First-principles data

With DFT-r2SCAN, we obtain for BaYb2Mo4O16 (C2/c) an effective density of valence states at 300 K of 3.7e+20 per cm³, a distance to the next valence band of its spin of 0.00 eV and a distance to the valence top of the other spin of 0.04 eV.
Calculations on CsUPuO6 (Imma) with DFT-r2SCAN yield an effective density of valence states at 300 K of 3.1e+20 per cm³, a distance to the next valence band of its spin of 0.00 eV and a distance to the valence top of the other spin of 0.86 eV.